Calculated properties

BeCN<sub>2</sub> (I-4m2), (001) in-plane biaxial strain of +1.5%; TM; E<sub>strain</sub> 2.934 meV/atom; mean biaxial stress (tension positive) 2.895 GPa
InAl2NAs2 (P3m1), -1.5% biaxial strain in the (0001) plane; r²SCAN; E<sub>strain</sub> 5.560 meV/atom; mean biaxial stress (tension positive) -2.946 GPa
ordered In<sub>0.75</sub>Ga<sub>0.25</sub>N (I-42m), (001) in-plane biaxial strain of +2%; GGA-PBEsol; E<sub>strain</sub> 5.199 meV/atom; mean biaxial stress (tension positive) 2.867 GPa
Mg<sub>2</sub>Sc<sub>2</sub>Ni (I4/mmm), (001) in-plane biaxial strain of -1%; MACE-MPA-0 (machine-learned potential); E<sub>strain</sub> 1.144 meV/atom; mean biaxial stress (tension positive) -0.898 GPa
In<sub>2</sub>S (diindium sulfide) (Cmcm), (001) in-plane biaxial strain of -4.5%; PET-OMat-S (machine-learned potential); E<sub>strain</sub> 30.65 meV/atom; mean biaxial stress (tension positive) -4.953 GPa
B<sub>2</sub>PSb (R3m), +2% [11-20] uniaxial strain; LDA; E<sub>strain</sub> 4.760 meV/atom; uniaxial stress (tension positive) 5.215 GPa
SiP (silicon monophosphide) (R-3m), (0001) in-plane biaxial strain of +2%; BLYP+D3; E<sub>strain</sub> 9.515 meV/atom; mean biaxial stress (tension positive) 3.332 GPa
1T-HfS2 (P-3m1), +1% biaxial strain in the (0001) plane; PET-OMat-S+D3(BJ) (machine-learned potential); E<sub>strain</sub> 2.188 meV/atom; mean biaxial stress (tension positive) 1.630 GPa